DFT results

At the LDA level, Na2CuAs in Cmcm shows a calculated E_gap of 0.52 eV. At the AM05 level, LaPd4Zn in Cmmm (-3% biaxial strain in the (100) plane) shows a density of electronic states g(E) within roughly 0.2 eV on either side of the Fermi level of 0.366 states/eV per atom. According to MS-PBEl, MgYNi2Si2 in P-3m1 has a calculated E_gap of 0.00 eV. According to HSE06, CuBiOTe in P4/nmm (-0.75% uniaxial strain along [100]) has an average volume per atom of 19.4 Å3/atom. At the HSE06 level, K2Li2ThO4 in C2/m shows a calculated E_gap of 4.45 eV. At the r2SCAN level, RbScGeBr5Cl in P1 shows a mean separation ⟨d⟩ between bromine and its 2 closest neighbors of 2.728 Å. According to PET-OMAD-S (machine-learned potential), Si2GeSn in P3m1 has an average volume per atom of 24.0 Å3/atom. At the RPA@r2SCAN level, NaScS2 in R3m shows an E_form of -2.07 eV atom⁻¹. According to HSE06, Ti3Cu4 in I4/mmm (+2% biaxial strain in the (001) plane) has a calculated E_gap of 0.00 eV. At the r2SCAN level, Ga2AlP2As in P-3m1 (on the lattice of In2AlP2As) shows a lowest Γ-point phonon frequency excluding acoustic modes (imaginary reported as negative) of -91.46 cm^-1. At the HLE16 level, Te2SeSO8 in Cm (+2% biaxial strain in the (010) plane) shows a calculated E_gap of 3.22 eV. At the PBEsol+DMFT level, MnCr2Se4 in P-1 (-3% biaxial strain in the (001) plane, other dimensions held) shows a max. long-lived d moment (PM state) of 4.437 μB and a largest instantaneous d-electron local moment of 4.507 μB. At the PBEsol level, Rb2CaCdAs2 in P-4m2 shows a directionally averaged hole effective mass (harmonic mean) of 0.709 m_e, a shear modulus (VRH average) of 14.89 GPa, a VRH Young's modulus of 37.39 GPa, an elastic stiffness constant C11 of 55.23 GPa and an elastic stiffness constant C12 of 12.61 GPa. At the PBEsol level, Mg2CdZnO4 in P-4m2 (+1% uniaxial strain along [001], other dimensions held) (remark: doubtful) shows an orientationally averaged electronic relative permittivity εr,∞ of 4.213 and an orientationally averaged refractive index in the long-wavelength limit of 2.053. At the PET-OMat-S (machine-learned potential) level, TaPd2Al in P4/mmm shows an E_form of -0.59 eV atom⁻¹. According to SCAN+rVV10, Ir2RhAl3 in Cmmm (-2% biaxial strain in the (001) plane) has an average volume per atom of 12.7 Å3/atom. At the MACE-MPA-0 (machine-learned potential) level, ilmenite-type MnIrO3 (remark: not the ground state) shows a shear modulus (VRH average) of 36.57 GPa, a VRH Young's modulus of 100.9 GPa, a polycrystalline Poisson's ratio ν (Hill average) of 0.379, a longitudinal acoustic velocity (polycrystalline average) of 4.750 km s⁻¹, a polycrystalline transverse sound velocity of 2.095 km s⁻¹ and a θD^el of 309.6 K. According to PBEsol, ZrTa2C in Cmmm has a lowest Γ-point phonon frequency excluding acoustic modes (imaginary reported as negative) of 110.9 cm^-1. According to SevenNet-0 (machine-learned potential), CoCuPd8 in Cmmm (at 6 GPa) (remark: without LO-TO splitting) has an ω_max(Γ) of 234 cm^-1. According to HSE06, Ag4CuAu3Bi4 in I-42m has an average volume per atom of 22.1 Å3/atom. According to PBEsol, IrAl2 in Immm (remark: without LO-TO splitting) has an ω_max(Γ) of 446 cm^-1. According to PET-OMat-S (machine-learned potential), TiIrCuAl6 in P4mm has an average volume per atom of 17.7 Å3/atom. At the optB88-vdW level, Mg3VO4 in P2/c shows a highest spin magnetic moment among all atomic sites of 2.311 μB. At the WC level, La2NiPtBi2 in P-4m2 (remark: doubtful: it includes the strain energy of another functional's geometry) shows a formation energy referenced to the F-43m phases of LaNiBi and LaPtBi of 11.01 meV/atom.